{"compound": "(101) surface of α-cristobalite SiO2 with 4.9 Q³ silanols/nm²", "system": "band of the bend of OH bonded to Hf and Si (mixed with the Si-O stretch of OH bonded to Si; bend of OH bonded to Si; the higher in wavenumber of 2 such; 2 modes per cell) at the reacting site before the step Hf-O-H* + SiCl4 → Hf-O-SiCl3* + HCl (earlier: HfCl4 binds at O-H and loses Cl as HCl, then H2O replaces the grafted group's Cl with OH, releasing HCl (three times)), 1.6 nm² surface cell", "method": "r²SCAN+rVV10", "remark": "such values missed their lab check in r2SCAN+rVV10", "ω_harm (lowest mode of the band) [1/cm]": 996, "harmonic wave number of the uppermost mode in the band [1/cm]": 1015, "harmonic frequency ω seen with the IR field perpendicular to the surface plane [1/cm]": 996, "harmonic IR band position for light polarized parallel to the surface [1/cm]": 1005}
{"compound": "(0001) face of 4H-SiC with each surface silicon capped by a single OH group", "system": "band of the Si-O stretch of OH bonded to Si (3 modes per cell) at the reacting site before the step O-H* + SiMe3(NMe2) → O-SiMe3* + HNMe2, 1.0 nm² surface cell", "method": "r²SCAN+rVV10", "remark": "an idealized termination", "ω_harm (lowest mode of the band) [1/cm]": 848, "harmonic wave number of the uppermost mode in the band [1/cm]": 881, "harmonic frequency ω seen with the IR field perpendicular to the surface plane [1/cm]": 880, "harmonic IR band position for light polarized parallel to the surface [1/cm]": 872}
{"compound": "aminated m-HfO2(001) (bridging NH2: 3.8 nm⁻², bridging OH: 3.8 nm⁻²)", "system": "band of the bend of OH bonded to two Hf (the 3rd highest in wavenumber of 3 such; 2 modes per cell) at the reacting site after the step N-H* + MoO2Cl2 → N-MoO2Cl* + HCl, 1.1 nm² surface cell", "method": "r²SCAN+rVV10", "remark": "such values missed their lab check in r2SCAN+rVV10; the product may have lower forms", "ω_harm (lowest mode of the band) [1/cm]": 852, "harmonic wave number of the uppermost mode in the band [1/cm]": 886}
{"compound": "β-Si3N4(0001) with 6.0 NH2 and 6.0 NH per nm²", "system": "band of the umbrella of CH3 bonded to O (2 modes per cell) at the reacting site after the step N-H* + SiPh(OMe)3 → N-SiPh(OMe)2* + MeOH, 1.5 nm² cell", "method": "r²SCAN+rVV10", "remark": "such values missed their lab check in r2SCAN+rVV10; the product may have lower forms", "ω_harm (lowest mode of the band) [1/cm]": 1462, "harmonic wave number of the uppermost mode in the band [1/cm]": 1469}
{"compound": "bare Ru(0001) surface", "system": "band of the rock of CH3 bonded to C (4 modes per cell) at the reacting site after the step ZnEt* → Zn* + Et* (earlier: ZnEt2 dissociates at its bond to Et), 1.0 nm² surface cell", "method": "r²SCAN+rVV10", "remark": "such values missed their lab check in r2SCAN+rVV10; the product may have lower forms", "ω_harm (lowest mode of the band) [1/cm]": 989, "harmonic wave number of the uppermost mode in the band [1/cm]": 1000}
{"compound": "Si(100)-(2×1) with 0.5 ML NH2 and 0.5 ML H (one of each on every dimer, NH2 all on one side of the row)", "system": "band of the rock of CH3 bonded to C (mixed with the C-C stretch of CH3 bonded to C; the higher in wavenumber of 2 such; 2 modes per cell) at the reacting site after the step N-H* + Hf(NEtMe)4 → N-Hf(NEtMe)3* + HNEtMe, 1.2 nm² surface cell", "method": "r²SCAN+rVV10", "remark": "the product may have lower forms", "ω_harm (lowest mode of the band) [1/cm]": 1063, "harmonic wave number of the uppermost mode in the band [1/cm]": 1069}
{"compound": "amorphous InGaZnO4 with 6.9 OH/nm²", "system": "band of the O-H stretch of OH bonded to Ga (2 modes per cell) at the reacting site before the step O-H* + O-AlCl2* → (O)2AlCl* + HCl (earlier: AlCl3 monomer binds at O-H and loses Cl as HCl), 1.2 nm² surface cell", "method": "r²SCAN+rVV10", "remark": "such values missed their lab check in r2SCAN+rVV10; one small patch, and a learned potential made the glass; other bonds also changed, which the equation doesn't show", "ω_harm (lowest mode of the band) [1/cm]": 3803, "harmonic wave number of the uppermost mode in the band [1/cm]": 3808}
{"compound": "Ir(111) with 0.25 ML of O in fcc hollows, (2×2)", "system": "band of the C-C stretch of CH bonded to two C and Ru (the lower in wavenumber of 2 such; 2 modes per cell) at the reacting site after the step RuCp2 → C10H9Ru* + H* (RuCp2 dissociates at a C-H bond of a ring), 1.0 nm² surface cell", "method": "r²SCAN+rVV10", "remark": "such values missed their lab check in r2SCAN+rVV10; the product may have lower forms", "ω_harm (lowest mode of the band) [1/cm]": 1127, "harmonic wave number of the uppermost mode in the band [1/cm]": 1143}